Simulation summary

triclinic MgGa2Te2Se2 (space group P1, No. 1) by r2SCAN+rVV10 and r2SCAN → wavenumber of the most intense infrared band 249 cm-1, IIR of the strongest band 296 km/mol, sum of infrared (IR) band intensities 1546 km/mol, maximum polar-mode LO frequency ωLO 303 cm-1